DFT results

We ran G₀W₀@r2SCAN on CsNa5As2 (P3m1) (start: r²SCAN) and found that its smallest vertical quasi-particle gap at the G₀W₀ level with an r²SCAN reference is 0.62 eV and its smallest vertical gap minus band gap by single-shot GW on r2SCAN orbitals is 0.01 eV. We ran r2SCAN meta-GGA on Ti2Ni2In (P4/mbm) and found that its bulk elastic modulus is 151 GPa.